Computed values

1. HgTaS2 [Pbcm], wavelength: 1016, thickness: 10: r2SCAN contrast of the reflectance between polarisations at 1016 nm 76 points